We ran PET-OMAD-S+D3(BJ) (machine-learned potential) on Sc₂Te₂ClI (P3m1, No. 156) and found that its frequency of the lowest Γ-point optical mode (negative values denote imaginary frequencies) is 31.68 cm⁻¹.